V2GaInO8 in P-1 by GGA-PBEsol → atomic volume 10.4 A^3/atom
Cr2TaTiN4 in Pmm2, at 4.5 GPa by HSE (remark: doubtful) → maximum atom-resolved spin moment 2.662 μB